Computed values

r2SCAN run on Sr2MnPd3Ge4 in P-4m2, tetragonal finished: plasma frequency ωp = 4.45 eV, root-mean-square Fermi velocity = 6.10 ×10⁵ m/s, ρ0λ product = 15.6 ×10⁻¹⁶ Ω m², plasma frequency along the direction where it is lowest = 2.61 eV, plasma frequency along the direction where it is highest = 5.13 eV, resistivity–mean free path product along the best axis = 11.7 ×10⁻¹⁶ Ω m²
r2SCAN run on LaSn2 in Cmmm finished: theoretical bandgap = 0.00 eV
r2SCAN run on ZrWIr6 in P-6m2, hexagonal finished: average QTAIM atomic volume of Zr = 10.8 Å^3, average QTAIM atomic volume of W = 12.4 Å^3, average QTAIM atomic volume of Ir = 16.1 Å^3
r2SCAN run on LaGdNi4In2 in Pmm2, orthorhombic finished: average QTAIM atomic volume of La = 21.8 Å^3, average QTAIM atomic volume of Gd = 18.4 Å^3, average QTAIM atomic volume of Ni = 14.3 Å^3, average QTAIM atomic volume of In = 25.6 Å^3
r2SCAN run on Sr4Au3Bi in I4/mmm finished: formation energy per atom = -0.84 eV per atom
r²SCAN shifted to the HSE06 gap run on TlPO4·H2O in P-1, triclinic finished: refractive index in the long-wavelength limit = 1.79, high-frequency dielectric constant = 3.20, index of refraction n for 589 nm light = 1.82, optical birefringence (λ → ∞) = 0.035, birefringence value (Δn) at λ = 589 nm = 0.044, Vd = 30
r2SCAN run on Ho3CuSnS7 in P63, hexagonal finished: electric field gradient Vzz at Cu = 9.84 ×10²¹ V/m², electric field gradient asymmetry η at the copper nucleus = 0.00, absolute value of the nuclear quadrupole coupling constant of copper = 52.3 MHz, frequency of the uppermost Cu NQR line = 26.2 MHz, electric field gradient Vzz at Sn = -3.41 ×10²¹ V/m², electric field gradient asymmetry η at the tin nucleus = 0.00
r²SCAN shifted to the HSE06 gap run on Tb3CuSiS7 in P63, hexagonal finished: ordinary-ray index of refraction at a wavelength of 589 nm = 2.75, index of refraction for c-polarized light (589 nm) = 2.65
r2SCAN run on Mn7GaN2 in P4/mmm, tetragonal finished: volume-specific absorption cross-section σ_abs/V of a small sphere in H₂O (400–700 nm) = 15 μm²/μm³, volume-specific absorption cross-section σ_abs/V of a small sphere in H₂O (700–1350 nm) = 6.2 μm²/μm³
r2SCAN run on Nb4AuC2Sb in P-6m2, hexagonal finished: ⟨q_Bader⟩(Nb) = 1.43 e, ⟨q_Bader⟩(Au) = -1.12 e, ⟨q_Bader⟩(C) = -1.90 e, ⟨q_Bader⟩(Sb) = -0.79 e
r²SCAN+U run on MnSnO3 in C2/c finished: separation of the two highest valence bands in the VBM spin channel = 0.06 eV
r2SCAN run on NbAuGa in P21/m, monoclinic finished: resistivity × MFP, worst axis = 22.7 ×10⁻¹⁶ Ω m²
r2SCAN run on GdCmV2O8 in I-4m2, tetragonal finished: me* = 1.20 m₀
r2SCAN run on CaAu3Sb in P21/c, monoclinic, antimony-121 Mössbauer spectra finished: isomer shift (IS) at the Sb site relative to InSb = -0.70 mm/s, Sb Mössbauer quadrupole coupling constant e²qQ = 4.56 mm/s, electric field gradient Vzz at Sb = -10.4 ×10²¹ V/m², electric field gradient asymmetry η at the antimony nucleus = 0.96
r2SCAN run on La8NiIr5 in I-4 finished: volume per atom = 25.9 Å3/atom
r2SCAN run on Sr3Ag4Sn4 in Immm, orthorhombic finished: unscreened plasma energy of the conduction electrons = 3.45 eV, minimum principal-axis bare plasma energy ħω_p,min = 3.00 eV, lowest plasmon energy ħω_pl = 11.35 eV, opaque-surface solar absorptance α_sol = 50 %, daylight transmission at 10 nm thickness = 34 %, spectral width of the hyperbolic regime = 0.00 eV
r2SCAN run on CaAg4ZnGa2 in R-3m, rhombohedral finished: volume-specific absorption cross-section σ_abs/V of a small sphere in H₂O (400–700 nm) = 20 μm²/μm³, volume-specific absorption cross-section σ_abs/V of a small sphere in H₂O (700–1350 nm) = 2.9 μm²/μm³
r2SCAN run on Sc4CoPdCu2 in R-3m, rhombohedral finished: nearest-neighbour bond length d(Sc–Cu) = 2.70 Å, nearest-neighbour bond length d(Sc–Co) = 2.73 Å, nearest-neighbour bond length d(Sc–Pd) = 2.82 Å
r2SCAN run on LaMgGeF in P4/nmm, tetragonal finished: ⟨q_Bader⟩(La) = 1.87 e, ⟨q_Bader⟩(Mg) = 1.51 e, ⟨q_Bader⟩(Ge) = -2.52 e, ⟨q_Bader⟩(F) = -0.85 e
r2SCAN run on Mg4Pt2AlSi in P-6m2, hexagonal finished: reflectivity at 450 nm = 45 %, reflectivity at 550 nm = 53 %, reflectivity at 633 nm = 50 %, reflectivity at 650 nm = 49 %
r2SCAN run on TiIrSi in P-62m finished: interband ε2 at 0.5 eV = 46, interband ε2 at 0.75 eV = 31, interband ε2 at 1 eV = 26, interband ε2 at 1.25 eV = 26, interband ε2 at 1.5 eV = 26, interband ε2 at 2 eV = 24
HSE06 run on C5H3N3O5 in Pna21, orthorhombic finished: theoretical bandgap = 3.24 eV
r²SCAN shifted to the HSE06 gap run on BiAuO3 in Cmcm, orthorhombic finished: n (E ∥ a, λ = 589 nm) = 4.15, RI at 589 nm (along b) = 2.47, index of refraction for c-polarized light (589 nm) = 2.72
r2SCAN run on NaLa(NH2)4 in Cc, monoclinic finished: valence-band separation Ev1 − Ev2 = 0.00 eV